DFT results

## Sm3MnAlS7 (P63)
r²SCAN results
magnitude of CQ(Al): 0.977 MHz
highest ν_NQR(Al): 0.293 MHz

## AgCu3S2 (Ibam, #72)
r²SCAN results
shear modulus G: 6.2 GPa
Young's modulus E: 17.8 GPa
Poisson's ratio σ: 0.45
density: 5.28 g cm⁻³
hydrostatic bulk modulus: 49.3 GPa
Ranganathan–Ostoja-Starzewski anisotropy index: 1.8

## NiPt3B2 (C2/m, #12)
r²SCAN results
stiffness coefficient c11: 315 GPa
stiffness coefficient c12: 243 GPa
stiffness coefficient c13: 177 GPa
stiffness coefficient c22: 309 GPa
stiffness coefficient c23: 173 GPa
stiffness coefficient c33: 420 GPa

## C28H18Cl6Cu2N2O16 (P-1, #2)
r2SCAN+rVV10 results
net magnetic moment μ: 0.00 Bohr magnetons per atom

## YMgAgAl (F-43m)
r²SCAN results
interband ε2 at 3 eV: 20
interband ε2 at 5 eV: 5.7

## In3VO6 (R-3, #148)
HSE results
largest unsigned sphere-projected magnetic moment among vanadium sites: 1.58 μB

## IrSi3P3 (P1)
r²SCAN results
Pugh's ratio B/G: 1.41
longitudinal elastic wave velocity (vl): 7.35 km/s
shear wave velocity: 4.44 km/s
average sound velocity: 4.91 km/s
TD: 572 K
amorphous limit of the lattice thermal conductivity: 1.4 W/m·K

## ZrOs2 (P6_3/mmc, #194)
r²SCAN results
interband ε2 at 3 eV: 20
interband ε2 at 5 eV: 12

## Rh2ZrGa (Fm-3m, #225)
r²SCAN results
reflectivity (450 nm): 45 %
reflectivity (550 nm): 37 %
reflectivity (633 nm): 48 %
reflectivity (650 nm): 48 %

## CrSbO5 (C2/c, #15)
r2SCAN+U results
net magnetic moment μ: 0.00 Bohr magnetons per atom

## LiCa3PtO6 (R-3c)
r²SCAN results
mean Bader basin volume V_Bader of Li: 3.3 Å^3
mean Bader basin volume V_Bader of Ca: 11.5 Å^3
mean Bader basin volume V_Bader of Pt: 11.1 Å^3
mean Bader basin volume V_Bader of O: 13.8 Å^3

## TaNbV2O6 (R3, #146)
r2SCAN+U results
formation enthalpy: -2.59 eV atom⁻¹